Simulation summary

chalcopyrite copper gallium ditelluride by r²SCAN → formation energy -0.35 eV/atom [experiment: formation enthalpy -168.2 kJ/mol]
Sc2AlAs3 (P-6m2) by PBE+rVV10L (remark: doubtful: it includes the strain energy of another functional's geometry) → formation energy -0.86 eV/atom
Ge1 O6 Zr2 (C2) by LDA (remark: doubtful: it includes the strain energy of another functional's geometry) → formation energy -2.88 eV/atom
Ni7AuIn4 (P2/m) by r²SCAN → formation energy -0.06 eV/atom
KP2 (Fd-3m) by PBE+D3(BJ) (remark: doubtful) → formation energy 0.02 eV/atom
N2 W1 Zr1 (P-6m2) by PBEsol → formation energy -1.09 eV/atom
Au1 Cu1 Si4 Ti2 (P-4m2) by PET-MAD-S 1.6 (machine-learned potential) → formation energy -0.37 eV/atom
Al1 Au1 I4 (R-3m) by PBE+D3 → formation energy -0.40 eV/atom